* InAs(110) surface without adsorbates, reaction P (adatom) + As (top layer) → P (top layer) + As (adatom) (incorporation of an adatom), in-plane supercell area 1.57 nm²: rev-vdW-DF2//r2SCAN+rVV10 (remark: not checked against measurements) incorporation energy (negative if favorable) -0.02 eV